{"compound": "In3Ga3Se5Te", "space_group": "P3m1, #156", "system": "In_Ga^{0} (site 1 of 3), vs. pure elements, 48 atoms/cell", "method": "PET-OMAD-S+D3(BJ) (machine-learned potential)", "formation enthalpy [eV]": 0.27}
{"compound": "V3Mo4", "space_group": "R-3, #148", "system": "Mo_V^{0}, supercell size: 28 atoms, chemical potential limit: Mo-rich", "method": "r²SCAN", "formation enthalpy [eV]": -0.24}
{"compound": "ordered CdSiSb0.5P0.5As", "space_group": "C2, #5", "method": "HSE06", "avg. distance from P to its 2 NNs [angstrom]": 2.265, "avg. distance from Sb to its 2 NNs [angstrom]": 2.554}
{"compound": "MgGaAs", "space_group": "C2, #5", "system": "(100) facet, 11.1 Å thick film", "method": "HSE12s", "electron affinity χ [eV]": 4.15}
{"compound": "ordered Ba2Sn0.25Ge0.75P2", "space_group": "P1, #1", "method": "PBEsol", "energy of mixing ΔE_mix (reference states: Ba2GeP2 and Ba2SnP2, both in space group P21/c) [meV atom⁻¹]": 4.193}
{"compound": "Mg5P8", "space_group": "C2/m", "system": "Ca substituting for Mg (site 3 of 3), 1 in 10", "method": "HISS", "calculated widest band gap in the vicinity of the Fermi level [eV]": 1.664, "calculated E_LUMO − E_HOMO [eV]": 1.664}
{"compound": "BaB2SnO6", "space_group": "R-3, #148", "system": "Nb_Sn, sublattice concentration 1/4", "method": "PBEsol", "calculated widest band gap in the vicinity of the Fermi level [eV]": 3.489, "calculated E_LUMO − E_HOMO [eV]": 0.221}
{"compound": "HfPd6Zn5", "space_group": "Cmmm, #65", "system": "Zn_Pd^{0} (next to 2 Hf, 4 Pd and 6 Zn), 36-site supercell", "method": "r²SCAN", "DOS within ~0.4 eV of E_F [states/eV per atom]": 0.352}
{"compound": "Chevrel phase CeMo6Se8", "space_group": "R-3", "system": "neutral Mo-on-Se antisite (3-fold site), 30-atom cell, from the pure elements", "method": "SevenNet-l3i5 (machine-learned potential)", "formation enthalpy [eV]": 4.06}
{"compound": "MoCo2Ni", "space_group": "I-4m2", "system": "(100) surface, 5.3 Å film", "method": "PBEsol", "magnetization M [μB per atom]": 0.42}
{"compound": "ScPd14Ag", "space_group": "P4/mmm, #123", "system": "O_i^{0}, 32-site supercell", "method": "r²SCAN", "DOS within ~0.4 eV of E_F [states/eV per atom]": 1.082}
{"compound": "GaAl3N3Sb", "space_group": "P3m1, #156", "system": "2D sheet, 2-layer-thick film", "method": "r²SCAN+rVV10", "calculated energy gap [eV]": 0.00}
{"compound": "PbO2", "space_group": "I4/m, #87", "system": "(110) facet, 15.9 Å thick film", "method": "HSE06", "E_vac − E_VBM [eV]": 8.60}
{"compound": "B6PAs3Sb2", "space_group": "P3m1, #156", "system": "v_As^{0} (site 3 of 3), vs. pure elements, 48 atoms/cell", "method": "PBEsol", "formation enthalpy [eV]": 5.25}
{"compound": "RhCo6Ni2Al3", "space_group": "Fmmm, #69", "system": "Rh_Co^{0} (next to 4 Al, 4 Co, 2 Ni and 2 Rh), vs. pure elements, 36 atoms/cell", "method": "MACE-MPA-0 (machine-learned potential)", "formation enthalpy [eV]": -0.34}
{"compound": "Ba3LaTi4O12", "space_group": "P4/mmm, #123", "system": "v_Ba^{0} (site 1 of 3), 40-site supercell", "method": "PBEsol", "DOS within ~0.4 eV of E_F [states/eV per atom]": 0.000}
{"compound": "Ni2InSn2", "system": "(100) slab, ~9 Å thick ({100} of the parent tetragonal lattice), outermost Sn replaced by Sb", "method": "HISS+SOC", "vacuum work function [eV]": 4.56}
{"compound": "LiLuNiGe", "space_group": "F-43m, #216", "system": "v_Li^{0}, vs. pure elements, 32 atoms/cell", "method": "PBEsol", "remark": "doubtful", "formation enthalpy [eV]": 0.10}
{"compound": "Au4InBi", "space_group": "Cmcm, #63", "method": "PBEsol", "remark": "doubtful: it relaxed to a cell whose proportions differ from the given one's by over 8%", "ΔH_f [eV atom⁻¹]": -0.05}
{"compound": "IrRh5Co8", "space_group": "C2, #5", "method": "r²SCAN", "remark": "doubtful", "cell volume per atom [Å³/atom]": 12.4}
{"compound": "CoAl3", "space_group": "P4_2/mnm, #136", "system": "(100) facet, 12.4 Å thick film", "method": "HSE06", "remark": "doubtful: it includes the strain energy of another functional's geometry", "surface energy [J m⁻²]": 2.13}
{"compound": "CsPb2Cl5", "space_group": "Immm, #71", "method": "PBEsol", "remark": "without LO-TO splitting", "highest Γ-point phonon frequency [cm⁻¹]": 226}
{"compound": "In2Ag2Au2BiSb", "space_group": "Amm2, #38", "method": "optB88-vdW", "remark": "doubtful: it includes the strain energy of another functional's geometry", "ΔH_f [eV atom⁻¹]": 0.03}
{"compound": "PuTe", "space_group": "Fm-3m", "system": "(110) surface, 4.3 Å film", "method": "PBEsol+SOC", "DOS within ~0.2 eV of E_F [states/eV per atom]": 3.582, "maximum atom-resolved spin moment [Bohr magnetons]": 5.308, "magnitude of the largest atomic orbital magnetic moment [Bohr magnetons]": 2.517}
{"compound": "Na2Li2PtO4", "space_group": "Cm, #8", "method": "LDA", "remark": "doubtful: it includes the strain energy of another functional's geometry", "energy of mixing ΔE_mix (reference states: Li4PtO4 and Na4PtO4, both in space group I4/m) [meV atom⁻¹]": 48.12}
{"compound": "KMgAuSe2", "space_group": "P2/c, #13", "system": "v_Mg^{0}, vs. pure elements, 30 atoms/cell", "method": "optPBE-vdW", "remark": "doubtful: it includes the strain energy of another functional's geometry", "formation enthalpy [eV]": 3.86}
{"compound": "MnAl12", "space_group": "Im-3, #204", "method": "rSCAN", "DOS within ~0.4 eV of E_F [states/eV per atom]": 0.275}
{"compound": "IrCo2Ni3Si6", "space_group": "Pmm2, #25", "system": "v_Ni^{0} (site 1 of 3), 48-site supercell", "method": "r²SCAN", "mean outward NN displacement Δr around the defect [angstrom]": -0.030, "greatest distance moved by any host atom [angstrom]": 0.076}
{"compound": "Ba2RuInO6", "space_group": "Fm-3m, #225", "system": "Cl_O, sublattice concentration 1/18", "method": "r²SCAN+D3(BJ)", "remark": "not the ground state", "total spin moment per cell [Bohr magnetons]": 8, "maximum atom-resolved spin moment [Bohr magnetons]": 1.732}
{"compound": "TiMn2O6", "space_group": "P-31m, #162", "method": "PBEsol", "remark": "not the ground state", "directional harmonic mean hole mass ⟨1/m_h*⟩⁻¹ [mₑ]": 1.245, "G_H [GPa]": 132.1, "isotropic Young's modulus in the Voigt–Reuss–Hill (VRH) scheme [GPa]": 335.4, "elastic stiffness constant C11 [GPa]": 433.7, "elastic stiffness constant C12 [GPa]": 169.4, "elastic stiffness constant C13 [GPa]": 170.5}
{"compound": "Rb2CdSnTe4", "space_group": "I-42m, #121", "system": "F_i^{0}, vs. pure elements, 32 atoms/cell", "method": "HSE06", "remark": "doubtful: it includes the strain energy of another functional's geometry", "formation enthalpy [eV]": -1.62}
{"compound": "CoNi2Cu", "space_group": "R-3m", "system": "(11-20) surface, 3.7 Å film", "method": "LDA", "DOS within ~0.2 eV of E_F [states/eV per atom]": 2.883, "maximum atom-resolved spin moment [Bohr magnetons]": 0.000}